Calculated properties

We ran harmonic transition-state theory on rev-vdW-DF2 on bond cleavage in CH3CH2I* yielding C2H5* and I* on the (110) facet of Mo after preadsorption of 2.3 C5H4Et per nm² (supercell area of 1.75 nm²) (remark: this method missed its lab check on clean surfaces' barriers; the barrier may be too high, as the path starts above the reactants' lowest state; the barrier may be too low, as DFT didn't follow the whole path; any barrier to entering the layer is left out) and found that its log10(sr) at 300 °C, with sr the reactive sticking coefficient without blocking by the layer is -0.2. When AlH(CH3)2 adsorbed on Al-terminated θ-CuAl2(001) precovered with 2.2 hfac per nm² (1.83 nm² cell, hfac: hexafluoroacetylacetonate) is calculated with rev-vdW-DF2 (remark: the layer rearranges into a lower form than its reference; the search may have missed a lower arrangement of the layer), the minimum Al-Al bond length between adsorbate and surface is 2.64 Å, the shortest interfacial C–Al bond, adsorbate C to surface Al is 2.22 Å, the shortest interfacial H–Al bond, adsorbate H to surface Al is 1.71 Å, the length of the longest Al-C bond within the adsorbed species is 2.07 Å and the intramolecular Al–H bond length of the adsorbed species is 1.75 Å. When the band of the antisymmetric Mo-Cl stretch of Cl bonded to Mo (one mode per cell) at the reacting site after the step MoO2Cl2 → MoOCl2* + O* on pristine Pt(111) (1.1 nm² surface cell) is calculated with rev-vdW-DF2 (remark: not checked against measurements; the product may have lower forms), the IR intensity per cell with the field normal to the surface is 0.0 km/mol. When Sb-site-doped InSb (F-43m) with 4.5×10²⁰ S atoms per cm³ (3.12% of that sublattice) (periodically repeated neutral impurity, at the pure host's r2SCAN+rVV10 lattice constants, SOC not included) is calculated with r2SCAN (remark: not checked against measurements; the doped cell's gap is inverted), the VBM shift upon doping, with host-core alignment is -0.071 eV, the VBM spectral weight is 95 %, the percentage contribution of sulfur to the valence band maximum (VBM) is 0.9 %, the energy shift of the bottom of the conduction band on doping, with the cores of the host atoms lined up is -0.218 eV, the conduction-band-edge spectral weight after doping is 86 % and the percentage contribution of sulfur to the conduction band minimum (CBM) is 2.1 %. When an O atom (bonded to N of the surface) of reacted O3 (split into HO2 (with H from the slab, on Hf) and H2NO (with NH2 from the slab, with no bond to the surface)) on aminated monoclinic HfO2(001), with 3.8 bridging NH2 and 3.8 bridging OH per nm² (coverage 0.95 per nm²) is calculated with r2SCAN ΔSCF on r2SCAN+rVV10 geometries (remark: its lab check passed, but had no case like this; the surface is metastable, as it has a lower form; other products may be lower), the initial-state contribution to the O 1s core-level shift relative to the substrate peak is 1.84 eV. When an Al–Mg defect pair (AlTi–MgTi) in rutile titania (charge 0, spin 1/2, about C1 symmetry, nucleus: Ti with 6 O at 1.80 to 2.11 Å, 3.93 Å from the atom with the most spin) is calculated with r2SCAN on HSE06 geometries (remark: a lower, rearranged state exists; in a test radical the isotropic part was over 25% off the all-electron value), the A_iso(⁴⁷Ti) is -1.19 MHz and the A_dip(⁴⁷Ti) (A∥ = A_iso + 2A_dip) is -0.33 MHz. When the aqueous cleavage of the Si-H bond of Si-H at a corner of a ten-atom cage cut from silicon and capped with H, as on a (111) face (a cluster model of silicon) by NH2O⁻ (microsolvated by 3 extra waters, 1 mol/L etchant, associative route) is calculated with LC-ωPBE-D3(BJ)/SMD//B3LYP-D4 (remark: this method missed its lab check; the change with temperature is unreliable), the base-10 logarithm of the per-bond Eyring rate in s⁻¹ at 80 °C and an etchant concentration of 1 mol L⁻¹ is -5.3. We ran CCSD(T)//ωB97X-D3(BJ) on the gas-phase ion-pair formation e⁻ + SnCl2(NHMe2) → SnCl2⁻ + HNMe2⁺ + e⁻ (remark: not checked against measurements) and found that its minimum energy thermochemically required for the reaction at 0 K is 7.92 eV. When an ordered monolayer of the alkyne C12H5F17 (R-C≡CH → RCC* + ½ H2, R = 1H,1H,2H,2H-perfluorodecyl) on clean cobalt (0001) surface (surface density 3.81 molecules per nm², 2 in each cell) is calculated with rev-vdW-DF2 (remark: this kind of calculation missed its lab check), the monolayer height, measured from the uncoated surface's highest atom to the molecules' highest atom with H omitted is 14.3 Å. We ran PBEsol on B substituting for Si at the coincidence interface of tetragonal MoSi2(110) with O-terminated α-quartz SiO2(0001) (one solute atom per 1.59 nm², matched at 9:7 surface cells, rotated by 19°, SiO2 strained by 4.4% and 4%) (remark: not checked against measurements; an idealized interface, with no sites tried inside the SiO2; the partner has distorted; the solute relaxes over 1 Å off that site) and found that its lowest segregation energy, referenced to a substitutional site in bulk MoSi2 (negative values favour segregation) is -1.27 eV. We ran HSE06-D3(BJ)//r2SCAN+rVV10 with a ωB97M-V cluster correction on the etch step (*Ge)2(*GeH)Ge(OH) + HF(g) + H2O(g) → (*Ge)(*GeH)GeF(OH) + *GeH + H2O(g) (HF breaking the Ge-Ge back bond, with H2O as the proton's relay) on Ge(100)-(2×1) surface with one OH and one H per dimer (all OH on the same side of the dimer row) (reacting Ge with initial Ge–O 1.80 Å and Ge–Ge 2.44, 2.45, 2.52 Å, 2.44 Å bond cleaved, 1.28 nm² supercell) (remark: not checked against measurements) and found that its simultaneous adsorption energy of both reactant molecules (below zero when bound) is -1.45 eV, its reaction energy from separated reactants to separated products is -0.04 eV, its ΔE_rxn from isolated reactants to adsorbed products (before desorption) is -0.61 eV and its E_des of the gaseous product is 0.57 eV. We ran ωB97X-D3(BJ) on gaseous Pt(OH)(acac)⁺ (doublet, cation of: (acetylacetonato)(hydroxo)platinum) and found that its zero-point energy correction is 3.486 eV. When the splitting of surface-bound Al(CH3)3I into adsorbed Al(CH3)3 and one iodine adatom on the aluminum-terminated (110) face of Al3Ta precovered with 8.6 carbon atoms per square nanometer (supercell area of 1.4 nm²) is calculated with rev-vdW-DF2 (remark: this method missed its lab check on clean surfaces' barriers; the layer has a lower arrangement that the search missed; the surface itself rearranges; counts from the reactant's rearranged layer; may include a further rebuilding of the surface; the saddle is mainly another motion than the bond's breaking; the clean surface's value is doubtful), the ETS(covered) − ETS(clean), both relative to the gas phase is -0.92 eV. When the reaction C2H5* → H* + C2H4(g) (β-hydride elimination; the group's β H atom goes to the Si atom that bore the alkyl) at the two atoms of one dimer (Si-C2H5 and Si-H) on 3C-SiC(001)-2×1, otherwise covered with H (1.52 nm² supercell) is calculated with transition-state theory on RPBE//r2SCAN+rVV10 (remark: not checked against measurements; a lower path may exist; other bonds change too), the common logarithm of the reaction rate constant over the barrier (s⁻¹) at T = 1100 °C is 0.1, the common logarithm of the reaction rate constant over the barrier (s⁻¹) at T = 1350 °C is 2.1 and the common logarithm of the reaction rate constant over the barrier (s⁻¹) at T = 1600 °C is 3.6. When a Ga atom (bonded to 4 O; 3.53 Å from the defect) at an O vacancy holding one H (charge -1; as H on metal; the missing O was bonded to 2 In and 2 Zn; nearest metals In at 1.7 Å, Zn at 1.9 Å, In at 2.1 Å, Zn at 2.4 Å and Ga at 3.4 Å) in a-InGaZnO4 obtained at a quenching rate of 3 K ps⁻¹ is calculated with r2SCAN (remark: not checked against measurements; a learned potential made the glass; it may ionize in a larger cell; metals trap two of the electrons, and in HSE06 such forms are almost never as stable as charge +1; without the cell's charged background, about 0.2 eV higher per unit of positive charge; with the core hole its sign may differ), the Ga 1s binding energy shift without final-state effects, relative to the Ga average in the defect-free film is 0.06 eV and the initial-state ΔBE(Ga 1s) vs. the same atom without the defect is 0.32 eV. We ran r2SCAN+rVV10 on hexafluorobutadiene adsorbed on fluorinated bixbyite Y2O3(111), with 3.1 bridging F per nm² (coverage 0.52 per nm², reacted: split into C4F4 (on O and Y) and 2 × F (on Y), 2 C-F bonds opened) (remark: not checked against measurements; other products may be lower) and found that its reactive chemisorption energy, gas-phase reference (negative = exothermic) is -3.78 eV. We ran r2SCAN on Zr on the Ru site (ZrRu) in cubic ruthenium aluminide (space group Pm-3m) and found that its q_Bader(Zr) is 1.31 e, its magnetic moment on the Zr atom is 0 Bohr magnetons, its relaxation volume is 10.8 Å3, its shortest Zr-Al interatomic distance is 2.80 Å and its shortest Zr-Ru interatomic distance is 2.86 Å. When cleavage of the lateral-edge Si-O bond of SiF-O at a corner of the Si6O9 prism cluster for SiO2, other corners H-terminated, by H3PO4 in aqueous solution (microsolvated by 3 extra waters, 1 mol/L etchant, associative route) is calculated with PBE0-D3(BJ)/SMD//B3LYP-D4 (remark: this method missed its lab check; the vibrations don't confirm a saddle), the largest free energy barrier at 25 °C measured from the reactants or any preceding minimum is 67.7 kJ/mol and the base-10 logarithm of the per-bond Eyring rate in s⁻¹ at 25 °C and an etchant concentration of 1 mol L⁻¹ is 0.9. When wet-chemical oxidation by aqueous ClO⁻ of the Si-H bond in SiF3-H (extra explicit H2O: 3, etchant: 1 mol/L, reaction type: multistep oxidation) is calculated with r2SCAN-D4/SMD//B3LYP-D4 (remark: this method missed its lab check; the change with temperature is unreliable; only the oxidant's O transfer was searched, and its Cl transfer may be much faster), the base-10 logarithm of the per-bond Eyring rate in s⁻¹ at 80 °C and an etchant concentration of 1 mol L⁻¹ is 7.4. We ran r2SCAN+rVV10//rev-vdW-DF2 on the decomposition of chemisorbed or physisorbed SiFI to surface-bound SiF and I on Co/Si-terminated CoSi2(110) (remark: the same calculation in rev-vdW-DF2 missed its lab check) and found that its activation energy (Ea) relative to the adsorbed reactant state is 0.27 eV. When a zero-bias MIM junction of FE Hf0.5Zr0.5O2(111) (Pca2_1) with Ru(0001) on both sides (6 cation planes thick, ordered alloy, hcp Ru strained to fit the film, abrupt single-domain model, polarization counted from cubic fluorite, with In in place of all the outermost cations and 1/2 O removed for each outermost cation at its top interface, polarized toward the top interface) is calculated with r2SCAN+rVV10 (remark: not checked against measurements), the normal component of the zero-field polarization for the geometry of the film's central layers, measured from centrosymmetric cubic fluorite is 43.4 μC cm⁻², the electric displacement field at the center of the film is 46.6 μC cm⁻², the through-thickness strain in the middle of the film relative to bulk strained to the same in-plane lattice is -0.1 % and the bulk ⟨Δz⟩ (mean out-of-plane polar cation–anion offset) is 0.17 Å. We ran PBEsol on r2SCAN geometries on silver interstitial in amorphous Zn2SiO4 (q = +1, midgap Fermi level, mean over the most stable site in each supercell) (remark: not checked against measurements; a learned potential made the glass; the glass settled further in some cells) and found that its E_sol (ref. bulk Ag) is 0.50 eV and its solution energy relative to an isolated Ag atom is -2.59 eV. When the gas-phase dissociative electron attachment e⁻ + Ni(Me-amd)2 → Ni(Me-amd) + Me-amd⁻ (Me-amd: N,N'-dimethylacetamidinato) is calculated with B2GP-PLYP-D3(BJ)//ωB97X-D3(BJ) (remark: not checked against measurements), the minimum energy thermochemically required for the reaction at 0 K is 1.63 eV. We ran PBEsol ΔSCF on r2SCAN geometries on a Cl–H defect pair (Cl_Te–H_i) in zinc-blende cadmium telluride (space group F-43m) (charge 0, atom: Cl with 3 Cd at 2.62 to 3.22 Å, part of the defect) (remark: such values missed their lab check, which had only other elements) and found that its Cl 2p BE shift referenced to the chlorine-on-tellurium defect with charge +1 is -0.69 eV.